{"formula": "α-cristobalite SiO2(101) with 4.9 single silanols per nm²", "case": "band of the Hf-O stretch of O bonded to Hf and Mg (mixed with the Mg-O stretch of O bonded to Hf and Mg; one mode per cell) at the reacting site after the step Mg-O-H* + HfCl4 → Mg-O-HfCl3* + HCl (earlier: MgCp2 binds at O-H and loses Cp as CpH, then H2O replaces the grafted group's Cp with OH, releasing CpH), 1.6 nm² cell", "xc": "r2SCAN+rVV10", "remark": "not checked against measurements; the product may have lower forms", "integrated IR absorption intensity per cell, polarised along the surface normal [km/mol]": 86}
{"formula": "InGaZnO4 (amorphous, surface OH: 6.9 nm⁻²)", "case": "band of the bend of OH bonded to Ga and In (mixed with the bend of OH bonded to two Zn; the 3rd highest in wavenumber of 3 such; one mode per cell) at the reacting site before the step O-H* + O-AlMe2* → (O)2AlMe* + CH4 (earlier: AlMe3 monomer binds at O-H and loses Me as CH4), 1.2 nm² cell", "xc": "GGA-PBEsol", "remark": "not checked against measurements; one small patch, and a learned potential made the glass; rough, from few k-points", "integrated IR absorption intensity per cell, summed over both in-plane polarisations [km/mol]": 75}
{"formula": "hydroxylated m-HfO2(-111) with 2.3 terminal and 2.3 bridging OH groups per nm²", "case": "band of the twist of CH2 bonded to C and Si (mixed with the rock of CH3 bonded to C; the lower in wavenumber of 2 such; one mode per cell) at the reacting site after the step O-H* + Si(nPr)Cl3 → O-Si(nPr)Cl2* + HCl, 1.3 nm² cell", "xc": "rev-vdW-DF2", "remark": "not checked against measurements; the product may have lower forms", "integrated IR absorption intensity per cell, polarised along the surface normal [km/mol]": 0.1}
{"formula": "β-Si3N4(0001) with 6.0 NH2 and 6.0 NH per nm²", "case": "band of the wag of NH2 bonded to two Si (one mode per cell) at the reacting site before the step N-MoF5* + N2H4 → N-MoF4(NHNH2)* + HF (earlier: MoF6 binds at N-H and loses F as HF; one surface proton had also moved), 1.5 nm² cell", "xc": "GGA-PBEsol", "remark": "not checked against measurements", "integrated IR absorption intensity per cell, polarised along the surface normal [km/mol]": 12}
{"formula": "Si(100)-(2×1), with one NH2 and one H on each dimer, and every NH2 on the same side of the row", "case": "band of the bend of SiH bonded to three Si (mixed with the wag of NH2 bonded to Si; 2 modes per cell) at the reacting site after the step N-H* + SiMe3(NMe2) → N-SiMe3* + HNMe2, 1.2 nm² cell", "xc": "rev-vdW-DF2", "remark": "not checked against measurements; the product may have lower forms", "integrated IR absorption intensity per cell, polarised along the surface normal [km/mol]": 1.7}
{"formula": "hydroxylated α-Al2O3(0001) with a bridging OH density of 15.3 nm⁻²", "case": "band of the bend of OH bonded to two Al and Zn (the 2nd highest in wavenumber of 3 such; one mode per cell) at the reacting site after the step O-SiMe3* + ZnEt2 → O-ZnEt* + SiMe3Et (earlier: SiMe3(NMe2) binds at O-H and loses NMe2 as HNMe2), 1.4 nm² cell", "xc": "r2SCAN+rVV10", "remark": "not checked against measurements; the product may have lower forms", "integrated IR absorption intensity per cell, polarised along the surface normal [km/mol]": 37}
{"formula": "Ir(111) with no preadsorbed species", "case": "band of the antisymmetric N-C stretch of CH3 bonded to N (mixed with the rock of CH3 bonded to N; the higher in wavenumber of 2 such; 3 modes per cell) at the reacting site after the step Hf(NMe2)4 → Hf(NMe2)3* + NMe2*, 1.0 nm² cell", "xc": "GGA-PBEsol", "remark": "not checked against measurements; the product may have lower forms", "integrated IR absorption intensity per cell, polarised along the surface normal [km/mol]": 7.7}